DFT results

DFT (PBEsol) gives HfZr3CN3 (space group P4mm) a density of states within about 0.4 eV of the Fermi level of 0.290 states/eV per atom.
HISS gives a neutral Ru vacancy (site 1 of 3) in Sc4Ru3Pd (space group P4/mmm) (32-atom cell) a density of states within about 0.4 eV of the Fermi level of 0.410 states/eV per atom.
r2SCAN meta-GGA gives a neutral oxygen interstitial (O_i) in RaCoTeO6 (space group P312) (simulation box of 27 atoms) a density of states within about 0.4 eV of the Fermi level of 0.218 states/eV per atom, a spin polarisation near the Fermi level of -92.23 %, a net spin moment of the cell of 4.999 μB and a largest spin moment on one atom of 1.142 μB.
DFT (PBEsol) predicts that CoNi4Si10 (space group C2/m) has a density of states within about 0.4 eV of the Fermi level of 0.233 states/eV per atom.
r2SCAN meta-GGA gives Be substituting for Ir in IrO2 (space group P42/mnm) (1 in 8) a density of states within about 0.4 eV of the Fermi level of 0.430 states/eV per atom.
rSCAN predicts that Hf7C2N5 (space group I4/mmm) has a density of states within about 0.4 eV of the Fermi level of 0.235 states/eV per atom.
HSE06 hybrid DFT gives a substitutional cadmium impurity at the platinum site (Cd_Pt) in L12-ordered CoPt3 (sublattice concentration 1/24) a density of states within about 0.4 eV of the Fermi level of 0.485 states/eV per atom, a spin polarisation near the Fermi level of -4.59 %, a net spin moment of the cell of 24.47 μB and a largest spin moment on one atom of 2.468 μB.
r2SCAN meta-GGA gives V2CS2 (space group P-3m1) a density of states within about 0.4 eV of the Fermi level of 0.348 states/eV per atom.
r2SCAN+D3(BJ)-ATM gives a substitutional niobium impurity at the vanadium site (Nb_V) in D022 VPd3 (space group I4/mmm) (sublattice concentration 1/8) a density of states within about 0.4 eV of the Fermi level of 0.827 states/eV per atom, a spin polarisation near the Fermi level of 35.40 % and a largest spin moment on one atom of 1.603 μB.
DFT (PBEsol) gives Mo5Al3 (space group I4/mcm) a density of states within about 0.4 eV of the Fermi level of 0.600 states/eV per atom.
r2SCAN+D3(BJ)-ATM gives a neutral vacant boron site (Va_B) in Mg2Pt6B (space group Fm-3m) (simulation box of 36 atoms) a density of states within about 0.4 eV of the Fermi level of 0.591 states/eV per atom.
vdW-DF-cx gives W2FeB2 (space group P4/mbm) a density of states within about 0.4 eV of the Fermi level of 0.520 states/eV per atom, a spin polarisation near the Fermi level of -29.88 % and a largest spin moment on one atom of 1.601 μB.
optB88-vdW predicts that Ni2SeS3 (space group P-3m1) has a density of states within about 0.4 eV of the Fermi level of 0.436 states/eV per atom.
DFT (PBEsol) gives a substitutional copper impurity at the gold site (Cu_Au) (site 1 of 2) in YAu3 (space group Pmmn) (sublattice concentration 1/24) a density of states within about 0.4 eV of the Fermi level of 0.359 states/eV per atom.
optPBE-vdW predicts that Ta substituting for Nb (15-fold site) in Nb4Cu3 (space group Cmmm) (1 in 16) has a density of states within about 0.4 eV of the Fermi level of 0.906 states/eV per atom.
DFT-LDA gives a neutral vacant nitrogen site (Va_N) (site 2 of 2) in Y3Zr2N4 (space group P-3m1) (simulation box of 36 atoms) a density of states within about 0.4 eV of the Fermi level of 0.422 states/eV per atom.
BEEF-vdW gives a substitutional aluminum impurity at the zinc site (Al_Zn) in PtAu2Zn (space group P4mm) (x_Al = 25%) a density of states within about 0.4 eV of the Fermi level of 0.314 states/eV per atom.
r2SCAN+rVV10 gives a neutral hydrogen interstitial defect (H_i) in MnPd2Au (space group P4/mmm) (simulation box of 32 atoms) a density of states within about 0.4 eV of the Fermi level of 0.346 states/eV per atom, a spin polarisation near the Fermi level of -0.33 %, a net spin moment of the cell of 36.25 μB and a largest spin moment on one atom of 4.312 μB.
DFT (PBEsol) gives Cu2SbTe3 (space group Cc) a density of states within about 0.4 eV of the Fermi level of 0.457 states/eV per atom.
DFT (PBEsol) predicts that a substitutional silicon impurity at the germanium site (Si_Ge) (9-fold site) in Y2Sc4Ge3O2 (space group I4/mmm) (x_Si = 8.33%) has a density of states within about 0.4 eV of the Fermi level of 0.513 states/eV per atom.
DFT-LDA gives GeSiCSn (space group Cm) a density of states within about 0.4 eV of the Fermi level of 0.064 states/eV per atom.
r2SCAN meta-GGA gives a neutral nickel antisite on the silver site (Ni_Ag) (site 1 of 2) in Ag3Ni3TeO8 (space group C2/m) (simulation box of 30 atoms) a density of states within about 0.4 eV of the Fermi level of 0.183 states/eV per atom, a net spin moment of the cell of 13 μB and a largest spin moment on one atom of 1.677 μB.
optB88-vdW gives a neutral scandium interstitial (Sc_i) in ScPd5S (space group P4/mmm) (simulation box of 28 atoms) a density of states within about 0.4 eV of the Fermi level of 0.399 states/eV per atom.
r2SCAN+rVV10 gives ZrTiTe4 (space group P2/m) a density of states within about 0.4 eV of the Fermi level of 0.388 states/eV per atom.